Computed values

LiVN₂ (space group I4̄2d, tetragonal) / r2SCAN shifted to the HSE06 gap / refractive index for 589 nm light polarised normal to the c axis: 3.09 / nc(589 nm): 3.47
Rb₇Cu₃O₈ (space group P1, triclinic) / r2SCAN shifted to the HSE06 gap / refractive index at 589 nm in a direction 43° from the a axis: 1.70 / index of refraction at 28° to the b-axis for a wavelength of 589 nm: 2.03 / refractive index at 589 nm in a direction 48° from the a axis: 2.41